Compound & Case & Theory & Remark & Result \\
\hline
gaseous SnH2(PH3) & name: dihydrido(phosphine)tin & ωB97M-V//ωB97X-D3(BJ) & - & change in cation energy upon geometry optimization from the neutral structure -0.57 eV \\
gaseous WMe6 & name: hexamethyltungsten & ωB97M-V//ωB97X-D3(BJ) & - & ΔE for cation relaxation from the neutral equilibrium structure to a rearranged structure -2.87 eV; energy of the relaxed anion relative to the anion at the neutral geometry -0.41 eV \\
gaseous TaF4(NH2) & name: amidotetrafluorotantalum & ωB97M-V//ωB97X-D3(BJ) & - & change in cation energy upon geometry optimization from the neutral structure -1.27 eV; energy of the relaxed anion relative to the anion at the neutral geometry -0.49 eV \\
gaseous Pt(CO)2(NH3) & name: amminedicarbonylplatinum & ωB97M-V//ωB97X-D3(BJ) & - & change in cation energy upon geometry optimization from the neutral structure -1.13 eV \\
gaseous Si(SiMe3)F2 & name: difluoro(trimethylsilyl)silicon & ωB97M-V//ωB97X-D3(BJ) & - & change in cation energy upon geometry optimization from the neutral structure -0.98 eV; energy of the relaxed anion relative to the anion at the neutral geometry -0.61 eV \\
gaseous MoCl(NCMe)2 & name: bis(acetonitrile)chloromolybdenum & ωB97M-V//ωB97X-D3(BJ) & - & change in cation energy upon geometry optimization from the neutral structure -1.04 eV \\
gaseous TaCl4(OCH2CF3) & name: tetrachloro(2,2,2-trifluoroethoxo)tantalum & ωB97M-V//ωB97X-D3(BJ) & - & ΔE for cation relaxation from the neutral equilibrium structure to a rearranged structure -1.15 eV; energy of the relaxed anion relative to the anion at the neutral geometry -0.83 eV \\
gaseous SiH(NHtBu)2 & name: bis(tert-butylamido)hydridosilicon & ωB97M-V//ωB97X-D3(BJ) & - & change in cation energy upon geometry optimization from the neutral structure -1.51 eV; energy of the relaxed anion relative to the anion at the neutral geometry -0.77 eV \\
gaseous AlCl(NMe2)2 & name: chlorobis(dimethylamido)aluminium & ωB97M-V//ωB97X-D3(BJ) & - & change in cation energy upon geometry optimization from the neutral structure -0.30 eV \\
gaseous ZnClBr & name: bromochlorozinc & ωB97M-V//ωB97X-D3(BJ) & - & change in cation energy upon geometry optimization from the neutral structure -0.12 eV; energy of the relaxed anion relative to the anion at the neutral geometry -0.90 eV \\
gaseous CoOF2 & name: difluorooxocobalt & ωB97M-V//ωB97X-D3(BJ) & spin-contaminated; lacks the spin-orbit correction & change in cation energy upon geometry optimization from the neutral structure -0.74 eV \\
gaseous POF & name: fluorooxophosphorus & ωB97M-V//ωB97X-D3(BJ) & - & change in cation energy upon geometry optimization from the neutral structure -0.16 eV; energy of the relaxed anion relative to the anion at the neutral geometry -0.24 eV \\
gaseous AlCl(OiPr) & name: chloro(isopropoxo)aluminium & ωB97M-V//ωB97X-D3(BJ) & - & ΔE for cation relaxation from the neutral equilibrium structure to a rearranged structure -1.32 eV; energy of the relaxed anion relative to the anion at the neutral geometry -0.59 eV \\
gaseous MoO2Me & name: methyldioxomolybdenum & ωB97M-V//ωB97X-D3(BJ) & - & change in cation energy upon geometry optimization from the neutral structure -0.30 eV \\
gaseous benzotriazole & - & ωB97M-V//ωB97X-D3(BJ) & - & change in cation energy upon geometry optimization from the neutral structure -0.19 eV \\
gaseous Zn(NH2)2 & name: diamidozinc & ωB97M-V//ωB97X-D3(BJ) & - & change in cation energy upon geometry optimization from the neutral structure -0.46 eV \\